DFT results

clean copper (111) surface, reaction Hf(NMe2)4 → C8H23HfN4* + H* (by C-H scission; Hf(NMe2)4 = tetrakis(dimethylamido)hafnium) at a full inhibitor layer of pyridine (bound by pyridine → C5H4N* + ½ H2; 4.7 per nm²), A = 1.48 nm² per cell
functional: optB88-vdW//r2SCAN+rVV10
remark: not checked against measurements; the inhibitors move aside, over an unknown barrier
TS energy relative to separated reactants: 1.88 eV
ΔE‡ (from the adsorbed state): 2.70 eV

ZnF₂ adsorbate on Rh(111)
functional: detailed balance with unit sticking on optB88-vdW//rev-vdW-DF2
remark: the same calculation in rev-vdW-DF2 missed its lab check on binding energies; some starts fell apart, so it may be short-lived
log10(kd/s⁻¹) for desorption at 200 °C: 0.6
log10(kd/s⁻¹) for desorption at 300 °C: 3.0
log10(kd/s⁻¹) for desorption at 400 °C: 4.7

additional sodium atom in the amorphous Ta₅₀N₃₂O₁₈ matrix, largest-void insertion with ionic relaxation, mean of the per-site values
functional: RPBE on r2SCAN geometries
remark: not checked against measurements; a learned potential made the glass; the glass settled further at some sites
solution energy with bulk sodium as the reference state: -0.50 eV

an isolated pair of neutral C and Ni atoms, lowest electronic state found, spin-unrestricted
functional: scalar-relativistic r2SCAN
expectation value of the total spin-squared operator S² at r = 0.35 Å: 2.04
expectation value of the total spin-squared operator S² at r = 0.4 Å: 2.03
expectation value of the total spin-squared operator S² at r = 0.45 Å: 2.03
expectation value of the total spin-squared operator S² at r = 0.5 Å: 2.26
expectation value of the total spin-squared operator S² at r = 0.6 Å: 2.00
expectation value of the total spin-squared operator S² at r = 0.7 Å: 2.00

RuSi [Pm-3m], O atoms randomly occupying interstitial sites, 2.8 defects per 100 lattice sites
functional: DFT (PBEsol)
density of states at the Fermi level: 0.19 states/(eV atom)

Al(CH₃)₂ClF + TaF₄ → Ta(CH₃)F₄ + Al(CH₃)ClF reaction with all species adsorbed on Al-terminated Al₃Ta(110)
functional: harmonic transition-state theory on optB88-vdW//rev-vdW-DF2
remark: the same calculation in rev-vdW-DF2 missed its lab check on barriers; the saddle is only one stage's, and another may be higher; the barrier may be too low, as DFT didn't follow the whole path; DFT didn't follow the whole path
log10 of the forward rate constant in s⁻¹ at 200 °C, per site at unit coverages: -0.8
log10 of the forward rate constant in s⁻¹ at 300 °C, per site at unit coverages: 1.3
log10 of the forward rate constant in s⁻¹ at 400 °C, per site at unit coverages: 2.7
base-10 logarithm of the per-site reverse rate constant in s⁻¹ at 300 °C and unit coverages: 2.3

Sb in place of one Al atom 2.8 Å below the Al-terminated RuAl(100) surface
functional: BEEF-vdW on rescaled rev-vdW-DF2 geometries
remark: the same calculation in rev-vdW-DF2 missed its lab check on pure metals
ΔE for host + SbH₃(g) → host with Sb in place of one Al + 3/2 H₂(g) + Al(s): -0.04 eV
solute segregation energy (zero at the corresponding site 5.8 Å deep, negative where this site is more stable): 0.23 eV

beta-SiC, Moᵢ defect
functional: r2SCAN with HSE06 band edges
remark: a lower state may be missing; less sure for a partly filled d or f shell; an unsure finite-size correction
(2+/3+) level relative to the valence band maximum: 0.69 eV
(2+/3+) level's depth below the conduction band minimum: 1.54 eV

GaAs [F-43m], in shear on (001) along [100], other stresses relaxed
functional: RPBE
remark: not checked against measurements
engineering shear strain γ at the ideal shear strength: 28 %

reaction of H₃O⁺(aq) with the HfO₂ model cluster Hf(OH)₃-OHf(OH)₃ that hydrolyzes the Hf–O bond, hydrolysis in 1 M etchant with 3 extra explicit solvent waters
functional: ωB97M-V/C-PCM//B3LYP-D4
remark: this method missed its lab check; includes the metal's uptake of water; the metal may hold too few waters; forms with a further bridge, which can be much lower, were left out
G(reactant complex) − G(separated reactants) at 25 °C: -186.0 kJ/mol
Gibbs free energy of activation for Hf–O bond cleavage at 25 °C relative to the separated reactants: -104.2 kJ/mol
relative Gibbs energy of the post-reaction complex (25 °C, separated reactants as zero): -127.4 kJ/mol

clean molybdenum (110) surface, reaction MoOF4 → MoOF3* + F* at a full inhibitor layer of butanethiol (bound by BuSH → C4H9S* + ½ H2; 5.9 per nm²), less one molecule per cell,, A = 1.54 nm² per cell
functional: r2SCAN+rVV10
remark: not checked against measurements; the inhibitors move aside, over an unknown barrier; the top may be a constrained point on the way into the layer
TS energy relative to separated reactants: -1.37 eV

amorphous indium-zinc oxide (2:1 In:Zn), O atom (of a hydroxyl; neighbours In at 2.21 Å (which has 6 O), In at 2.28 Å (6 O); H at 0.967 Å; 0.97 Å from the defect) at an O vacancy holding two H (charge +2; as one H on metal and a hydroxyl; the missing O was bonded to 2 In and 2 Zn; nearest metals In at 2.0 Å, Zn at 2.1 Å, In at 2.7 Å, Zn at 3.3 Å and Zn at 3.4 Å)
functional: LAK on r2SCAN geometries
remark: such values missed their lab check; a learned potential made the glass
electric quadrupole coupling constant C_Q of the O-17 nucleus: -6.61 MHz
asymmetry parameter η of the electric field gradient tensor: 0.34

gas-phase dissociation MoCp2(OMe)⁺ → MoCp2⁺ + OCH3
functional: ωB97M-V//ωB97X-D3(BJ)
remark: not checked against measurements
0 K dissociation energy: 2.99 eV

HOBB(OH)₂⁺ + OH + 2e⁻ channel in electron ionization of gas-phase B₂(OH)₄, parent molecule: tetrahydroxydiboron
functional: r2SCAN-D4//ωB97X-D3(BJ)
remark: not checked against measurements; a structure keeps a stray imaginary mode
thermochemical onset at 0 K: 12.40 eV

a-Al₂O₃ functionalized with OH at 7.2 groups/nm², Mo atom (bonded to O and 4 Cl, and to O of the surface) of intact adsorbed MoOCl4, adsorption density 0.90 nm⁻²
functional: PBEsol ΔSCF on r2SCAN+rVV10 geometries
remark: not checked against measurements; one small patch, and a learned potential made the glass; the surface is metastable, as it has a lower form; less sure, as electrons probably drifted into a level that the hole pulls down; less sure for a transition metal in a compound
Mo 3d5/2 core-level binding energy shift ΔEB referenced to Mo coordinated by O and 4 Cl in the free MoOCl₄ molecule: -1.96 eV

a 4-layer stack of MoS2 in AbA BcB CaC AbA stacking, sites lettered from the bottom, anions in capitals, doped by two symmetric gates, carriers at 300 K, atoms held fixed
functional: r2SCAN+rVV10
remark: not checked against measurements
fraction of the 2DHG in layer 1 from the bottom at sheet density ps = 3×10¹³ cm⁻²: 0.13
fraction of the 2DHG in layer 2 from the bottom at sheet density ps = 3×10¹³ cm⁻²: 0.28
fraction of the 2DHG in layer 3 from the bottom at sheet density ps = 3×10¹³ cm⁻²: 0.36
fraction of the 2DHG in layer 4 from the bottom at sheet density ps = 3×10¹³ cm⁻²: 0.23
fraction of the 2DHG in layer 1 from the bottom at sheet density ps = 1×10¹³ cm⁻²: 0.07
fraction of the 2DHG in layer 2 from the bottom at sheet density ps = 1×10¹³ cm⁻²: 0.29

one Ta atom on free-standing monolayer h-BN with a four-atom hole (one N and its three neighbours) whose 6 rim atoms each carry one H, at the transition state for passing through
functional: r2SCAN+rVV10
out-of-plane distance from the center plane of the sheet: 0.00 angstrom
net Bader charge of Ta: 0.49 e
Hirshfeld atomic spin moment, Ta: 2.36 Bohr magnetons
total spin moment M_tot: 3 Bohr magnetons
shortest Ta–N interatomic distance: 2.11 angstrom
sheet deformation energy: 2.00 eV

AlN(0001) with 3/4 ML NH₂ and 1/4 ML NH₃ on the top-layer Al atoms, Mo(CO)6 adsorbed, 10 Pa gas pressure, 1.00 nm² cell
functional: transition-state theory on ωB97M-V//r2SCAN+rVV10
remark: not checked against measurements; the polar slab has an unscreened field
log10 of the equilibrium fractional coverage by the intact molecule at 250 °C, ignoring reactions: -8.6

Si(OSiH₃)(SiH₃)(OH)-SiH₃(aq), before the bond indicated by the dash is attacked
functional: ωB97M-V/SMD//B3LYP-D4
Si–Si(leaving group) Wiberg bond index: 0.93
charge of the central Si in Knizia's intrinsic atomic orbital scheme: 1.07 e
net atomic charge of the leaving Si from IAO population analysis: 0.34 e
HOMO energy: -9.190 eV
E_LUMO (possibly a diffuse state): 0.792 eV

aqueous cleavage of the Si-O bond of Si(CH3)-O at a corner of the cage Si4O6, whose other corners bear H (a cluster model of a low-k organosilicate) by water (helped by H3PO4), adduct-free direct pathway, 1 M etchant, 3 added explicit waters
functional: ωB97M-V/C-PCM//B3LYP-D4
remark: this method missed its lab check; the change with temperature is unreliable
log10 k (Eyring, per bond, k in s⁻¹, 80 °C, 1 M etchant): -0.4
log10 k (Eyring, per bond, k in s⁻¹, 160 °C, 1 M etchant): 0.1

isolated neutral Ga–Tl atom pair, lowest-energy state found, with respect to the isolated atoms
functional: scalar-relativistic CCSD(T)
remark: not checked against measurements; lacks spin-orbit coupling, which matters here
V(r = 1.1 Å): 133.6 eV
V(r = 1.2 Å): 84.35 eV
V(r = 1.3 Å): 53.71 eV
V(r = 1.4 Å): 34.39 eV
V(r = 1.5 Å): 22.02 eV
V(r = 1.6 Å): 14.00 eV

gas-phase reaction Al(CH3CH(CH2)CH3)Br2 → Al(CH3)Br2 + CH3CHCH2
functional: r2SCAN+rVV10//PBE0-D3(BJ)
remark: the same calculation in ωB97M-V missed its lab check on main-group barriers
single-step activation enthalpy at 298 K: 127.8 kJ/mol

decomposition of surface-bound CH₃OH to surface-bound CH₃O and hydrogen adatom on W(110)
functional: harmonic transition-state theory on RPBE//rev-vdW-DF2
log10 kf(200 °C) in s⁻¹: 9.3
log10 kf(300 °C) in s⁻¹: 9.9
log10 kf(400 °C) in s⁻¹: 10.3
base-10 logarithm of the per-site reverse rate constant in s⁻¹ at 300 °C and unit coverages: -0.9
log10 of the fraction of gas-phase collisions with the surface that lead to reaction at 300 °C: -3.9

Si, As_Si-Pt_Si, charge 0, spin 1/2, about Cs symmetry, nucleus: Si with 1 Pt at 2.31 Å and 3 Si at 2.33 to 2.39 Å, 2.31 Å from the atom with the most spin
functional: DD-PBE0 on HSE06 geometries
net spin within the atom's Voronoi cell: 0.018 electrons

beta-Ga₂O₃ [C2/m], Mg_Ga defect, 4i Wyckoff site, 6 O neighbours, mean distance 2.00 Å
functional: DD-RSH-CAM
remark: a lower state may be missing; a further charge may be stable; this method missed its lab check
lowest thermodynamically stable charge state: -1 e

wurtzite ZnO with Sr on 4.17% of the cation sites, stress-free, one quasi-random Zn46Sr2O48 cell
functional: HSE06 hybrid DFT
remark: not checked against measurements
clamped static relative permittivity perpendicular to the c axis: 8.22
static dielectric constant along c at fixed strain: 9.22

Rh(NH₂) + F⁻ channel of DEA to gaseous RhF(NH₂)
functional: PBE0-D3(BJ)//ωB97X-D3(BJ)
remark: not checked against measurements; a ground state's spin is unsure
thermochemical onset at 0 K: 0.99 eV

amorphous InGaZnO₄, H atom (neighbours Zn at 1.97 Å (which has 4 O); nearest O at 2.06 and 2.45 Å) with the most spin in its sphere at interstitial H (charge 0; as H on metal; nearest metals Zn at 2.0 Å, Ga at 2.5 Å, Zn at 2.6 Å, Ga at 2.8 Å and Ga at 3.2 Å)
functional: r2SCAN meta-GGA
remark: a learned potential made the glass; the structure isn't a minimum in HSE06; this form is never the stable one in HSE06
¹H isotropic hyperfine parameter a: 1124 MHz
¹H HFCC (smallest-magnitude principal component): 1118 MHz
¹H hyperfine interaction along the principal axis of second-strongest coupling: 1125 MHz
strongest principal hyperfine coupling to the hydrogen-1 nucleus: 1128 MHz

zinc- and silicon-codoped wurtzite GaN, with 25% and 25% of cation sites occupied, respectively, zero stress, single Ga₂₄Zn₁₂Si₁₂N₄₈ SQS, monodomain state
functional: r2SCAN meta-GGA
remark: not checked against measurements
e33 piezoelectric coefficient: 0.73 C m⁻²
e31 piezoelectric coefficient: -0.35 C m⁻²
e15 piezoelectric coefficient: -0.25 C m⁻²
e31,eff of a substrate-clamped thin film: -0.54 C m⁻²

ZnO, Cu_Zn defect, charge 0, spin 1/2, about Cs symmetry, nucleus: O with 3 Zn at 1.96 to 1.97 Å and 1 Cu at 2.01 Å, 2.01 Å from the atom with the most spin
functional: r2SCAN on HSE06 geometries
remark: its structure isn't quite that of the measured centre; in a test radical the isotropic part was over 25% off the all-electron value
¹⁷O A_iso: -7.11 MHz
¹⁷O anisotropic hfi parameter (A∥ − a)/2: -6.13 MHz

cubic Y2O3 [Ia-3], N on O's site next to a vacancy of O, in its lowest form at each charge
functional: DD-r2SCAN
remark: the supercell may bias an open shell's anisotropy; not checked against measurements
lowest (most negative or least positive) strain derivative of the formation energy among defect orientations, (001) biaxial tension, q = 0: -45 meV/%
upper bound over defect orientations of the formation energy change per unit tensile biaxial strain in the (001) plane, defect charge 0: -26 meV/%
minimum ∂E_form/∂ε over orientations, uniaxial tension along [110] with lateral relaxation, charge state 0: -37 meV/%
strain derivative of the defect formation energy for uniaxial stress along [110] (tensile strain positive), charge state 0, maximum over defect orientations: 6 meV/%

polar orthorhombic (Pca21) ZrO2 with Er on 6.25% of the cation sites and compensating vacancies on 1.56% of the O sites, (001) film at -2% biaxial strain, one quasi-random Zr30Er2O63 cell
functional: r2SCAN+rVV10
effective coordination number (ECN) of Er: 6.4
d_mean(Er), bond length: 2.234 angstrom
effective coordination number (ECN) of Zr: 6.7
d_mean(Zr), bond length: 2.129 angstrom
effective coordination number (ECN) of O: 3.4
d_mean(O), bond length: 2.131 angstrom